Simulation summary

crystal  space group  case  theory  remark  net magnetic moment of the simulation cell (spin only) [μ_B]  maximum atom-resolved spin moment [μ_B]
MgZnTe$_2$  P3m1  As substitutional on Te (site 5 of 6), 16.7% As doping  WC  doubtful  0.137  0.044
Ga$_4$Al$_2$P$_3$As$_3$  P3m1  Ge substitutional on P (site 3 of 3), 1 of 9 replaced  rSCAN  doubtful  0.249  0.019
In2Ga3AlN6  P3m1  Pb substituting for In (site 2 of 2), 1 in 8  r2SCAN+rVV10  doubtful  0.125  0.037
Al3B5N8  Cm  neutral B vacancy (site 4 of 5), 32-atom cell  GGA-PBE  doubtful: the moment doesn't fit the electron count, so bands are partly filled on this k-mesh  1.187  0.486